When TiCo6Si5 [Cmmm, No. 65] is calculated with r2SCAN, the formation enthalpy is -0.45 eV atom⁻¹.
We ran PBEsol on KUCuSe3 [Cmcm, No. 63] and found that its net magnetic moment μ is 0.33 Bohr magnetons per atom.
When Ag2FeSnS4 [Fmm2, No. 42] (+2% biaxial strain parallel to (001), zero out-of-plane strain) is calculated with HSEsol, the net magnetic moment μ is 0.00 Bohr magnetons per atom.
When Lu6IrTeSe [P-62c, No. 190] is calculated with r2SCAN, the calculated density is 11.12 g/cc, the nearest-neighbor distance averaged over all atoms is 2.960 Å, the a-axis lattice constant is 7.987 Å, the c is 7.828 Å and the average distance from the Lu site to its first coordination shell is 3.266 Å.
When Cd5Sn2S7 [C2/m, No. 12] (at a pressure of 2 GPa) is calculated with r2SCAN, the strong optical absorption onset E_onset at 10 μm⁻¹ is 1.365 eV, the R(589 nm) is 40.83 %, the refractive index at 589 nm is 4.062, the imaginary part of the refractive index at 589 nm is 1.355, the refractive index at 193 nm is 1.452 and the imaginary part of the refractive index at 193 nm is 1.951.
When C5H5N3O [P-1] (at 2 GPa) is calculated with HSE06+D3(BJ) (remark: without LO-TO splitting), the highest Γ-point phonon frequency is 3628 cm-1.
We ran PBEsol on Ta5Mn4Fe [P4/mmm, No. 123] and found that its formation enthalpy is -0.26 eV atom⁻¹.
When VMnCo4Ga2 [R-3m] (+3% biaxial strain in the (0001) plane) is calculated with r2SCAN, the density of states within about 0.4 eV of the Fermi energy is 0.617 states/eV per atom, the spin polarization around the Fermi energy is 16.89 %, the largest local magnetic moment (spin contribution) is 3.454 μ_B, the E_strain is 25.12 meV per atom and the mean biaxial stress (tension positive) is 10.70 GPa.
When K7CuO4 [Imm2, No. 44] is calculated with PBEsol, the formation enthalpy is -0.92 eV atom⁻¹.
When Y2Ni4AlGe3 [P-4m2, No. 115] (under uniaxial strain of +3% in the [100] direction) is calculated with HSE06, the theoretical bandgap energy is 0.00 eV.
We ran MACE-MPA-0 (machine-learned potential) on HfTi2C4 [Immm] and found that its formation enthalpy is -0.11 eV atom⁻¹.
We ran MACE-MPA-0 (machine-learned potential) on BaGa2GeO6 [R-3] (R-3 order with 33% unlike pairs) and found that its cell volume per atom is 15.0 Å³ per atom.